1. rutile GeO2 (P4_2/mnm), iridium substituting for germanium (Ir_Ge), charge +1, spin 1, about D2h symmetry, nucleus: O with 2 Ge at 1.89 to 1.95 Å and 1 Ir at 1.93 Å, 1.93 Å from the atom with the most spin, mean of 4 alike: r2SCAN on HSE06 geometries quadrupolar coupling constant χ of oxygen-17 5.77 MHz, net spin within the atom's Voronoi cell 0.138 electrons
2. sapphire (Al2O3), magnesium–gallium complex (Mg_Al–Ga_Al), charge +1, spin 1, about C1 symmetry, nucleus: O with 4 Al at 1.88 to 2.05 Å, 7.2 Å from the atom with the most spin: DD-PBE0 on HSE06 geometries (remark: the sign means little, as η is near 1) quadrupolar coupling constant χ of oxygen-17 -1.06 MHz
3. monoclinic ZrO2 (P21/c), Mn on Zr's site, charge +1, spin 2, about C1 symmetry, nucleus: O with 1 Mn at 2.05 Å and 3 Zr at 2.16 to 2.48 Å, 2.05 Å from the atom with the most spin: r2SCAN on HSE06 geometries quadrupolar coupling constant χ of oxygen-17 -3.24 MHz, net spin within the atom's Voronoi cell 0.009 electrons
4. beta-Ga2O3 (C2/m), Mg on Ga's site next to S on O's site, charge 0, spin 1/2, on the O site with 3 Ga at a mean 1.91 Å and the Ga site with 6 O at a mean 2.00 Å, about C1 symmetry, nucleus: O with 3 Ga at 1.86 to 2.03 Å and 1 Mg at 2.14 Å, 2.98 Å from the atom with the most spin: r2SCAN on HSE06 geometries (remark: this charge is never the stable one; the sign means little, as η is near 1) quadrupolar coupling constant χ of oxygen-17 3.10 MHz
5. zircon (ZrSiO4), vacancy–fluorine complex (V_O–F_O), charge 0, spin 1/2, about Cs symmetry, nucleus: O with 1 Si at 1.63 Å and 2 Zr at 2.14 to 2.26 Å, 3.05 Å from the atom with the most spin, mean of 2 alike: PBEsol on HSE06 geometries (remark: this charge is never the stable one; the sign means little, as η is near 1) quadrupolar coupling constant χ of oxygen-17 -2.47 MHz
6. monoclinic HfO2 (P2_1/c), copper–aluminum complex (Cu_i–Al_Hf), charge -1, spin 1/2, about C1 symmetry, nucleus: O with 4 Hf at 2.08 to 2.29 Å, 2.47 Å from the atom with the most spin: r2SCAN on HSE06 geometries (remark: this charge is never the stable one) quadrupolar coupling constant χ of oxygen-17 -0.83 MHz, net spin within the atom's Voronoi cell 0.069 electrons
7. sinoite (Si2N2O), phosphorus–carbon complex (P_Si–C_N), charge -1, spin 1/2, about C1 symmetry, nucleus: O with 2 Si at 1.60 to 1.62 Å, 3.87 Å from the atom with the most spin: r2SCAN on HSE06 geometries (remark: this charge is never the stable one) quadrupolar coupling constant χ of oxygen-17 -4.97 MHz, net spin within the atom's Voronoi cell 0.007 electrons
8. HfSiO4 (I4_1/amd), vacancy–silicon complex (V_O–Si_Hf), charge +1, spin 1/2, about Cs symmetry, nucleus: O with 1 Si at 1.63 Å and 2 Hf at 2.20 to 2.23 Å, 1.63 Å from the atom with the most spin: r2SCAN on HSE06 geometries (remark: this charge is never the stable one) quadrupolar coupling constant χ of oxygen-17 3.38 MHz, net spin within the atom's Voronoi cell 0.092 electrons
9. bixbyite In2O3 (Ia-3), Ga on In's site next to N on O's site, charge +3, spin 1, on the In site with 6 O at a mean 2.19 Å, about C1 symmetry, nucleus: O with 1 Ga at 1.97 Å and 3 In at 2.19 to 2.24 Å, 2.99 Å from the atom with the most spin: r2SCAN on HSE06 geometries (remark: the ground state is unsure) quadrupolar coupling constant χ of oxygen-17 -2.23 MHz, net spin within the atom's Voronoi cell 0.030 electrons
10. hexagonal La2O3, vacancy–hafnium complex (V_O–Hf_La), charge 0, spin 1/2, on the O site with 4 La at a mean 2.39 Å, about Cs symmetry, nucleus: O with 1 Hf at 2.04 Å and 3 La at 2.38 to 2.47 Å, 2.45 Å from the atom with the most spin, mean of 2 alike: r2SCAN on HSE06 geometries (remark: this charge is never the stable one; the sign means little, as η is near 1) quadrupolar coupling constant χ of oxygen-17 0.69 MHz
11. HfZrO4 (Pc), La on Zr's site next to Ta on Hf's site, polar orthorhombic phase, Hf and Zr in alternate (001) planes, charge -1, spin 1/2, about C1 symmetry, nucleus: O with 1 Ta at 2.14 Å, 2 Zr at 2.14 to 2.29 Å and 1 Hf at 2.20 Å, 2.14 Å from the atom with the most spin: PBEsol on HSE06 geometries (remark: the sign means little, as η is near 1) quadrupolar coupling constant χ of oxygen-17 -1.06 MHz
12. rutile TiO2 (P42/mnm), Al on Ti's site next to interstitial H, charge -1, spin 1/2, about C1 symmetry, nucleus: O with 3 Ti at 1.87 to 2.03 Å, 2.03 Å from the atom with the most spin, the lower in isotropic coupling's size of 2 such: PBEsol on HSE06 geometries (remark: the sign means little, as η is near 1) quadrupolar coupling constant χ of oxygen-17 1.01 MHz
13. α-quartz SiO2, oxygen–hafnium complex (O_i–Hf_Si), charge +2, spin 1, about C1 symmetry, nucleus: O with 2 Si at 1.62 Å, 2.78 Å from the atom with the most spin: r2SCAN on HSE06 geometries quadrupolar coupling constant χ of oxygen-17 -4.96 MHz, net spin within the atom's Voronoi cell 0.021 electrons
14. rutile SnO2, indium–aluminum complex (In_Sn–Al_Sn), charge -1, spin 1/2, about Cs symmetry, nucleus: O with 1 Al at 1.95 Å and 2 Sn at 2.05 to 2.06 Å, 2.68 Å from the atom with the most spin, mean of 2 alike: r2SCAN on HSE06 geometries quadrupolar coupling constant χ of oxygen-17 4.98 MHz, net spin within the atom's Voronoi cell 0.049 electrons
15. B4 ZnO, osmium substituting for zinc (Os_Zn), charge +1, spin 3/2, about Cs symmetry, nucleus: O with 3 Zn at 1.95 to 2.07 Å and 1 Os at 1.96 Å, 1.96 Å from the atom with the most spin, mean of 2 alike: PBEsol on HSE06 geometries (remark: the ground state is unsure; the sign means little, as η is near 1) quadrupolar coupling constant χ of oxygen-17 -1.53 MHz
16. rocksalt MgO, nitrogen–nitrogen complex (N_O–N_O), charge +3, spin 1/2, about C2v symmetry, nucleus: O with 6 Mg at 2.09 to 2.12 Å, 2.83 Å from the atom with the most spin: r2SCAN on HSE06 geometries quadrupolar coupling constant χ of oxygen-17 -0.43 MHz, net spin within the atom's Voronoi cell -0.001 electrons